formula & symmetry & case & method & remark & result \\
\hline
Bi$_3$CuGe$_2$ & Cc & 1 GPa & DFT-r2SCAN & - & DOS within ~0.4 eV of E$_F$ 0.181 states/eV per atom \\
S$_3$SnSr$_2$ & C2/c & - & DFT-PBEsol & doubtful & reciprocal of the direction-averaged inverse hole effective mass 0.451 m_0 \\
Pt5NiPdSi2 & I-4m2 & - & DFT-HSE06 & - & theoretical E$_{gap}$ 0.00 eV \\
MgVRh4Ga2 & P4/mmm & - & MACE-MPA-0 (machine-learned potential) & - & Hill shear modulus 61.98 GPa; Young's modulus E in the Hill approximation 165.6 GPa; elastic constant C$_{11}$ 271.1 GPa; elastic constant C$_{12}$ 90.98 GPa; elastic constant C$_{13}$ 144.1 GPa; elastic constant C$_{33}$ 213.7 GPa \\
ZrTaW & Imma & - & optB86b-vdW & - & DOS within ~0.2 eV of E$_F$ 1.112 states/eV per atom \\
Al7As3Bi4 & R3m & - & PET-OMAD-S (machine-learned potential) & - & atomic volume 27.8 A^3/atom \\
CoMoTi & P3m1 & - & DFT-r2SCAN & - & D$_{calc}$ 7.741 g cm⁻³; average nearest-neighbor distance 2.594 Å; lattice constant a 2.780 Å; cell length c 6.498 Å; average Ti-site bond length (12 nearest neighbors) 2.752 Å \\
TiMn2In & P4/mmm & - & WC & doubtful & ΔH$_f$ -0.03 eV atom⁻¹ \\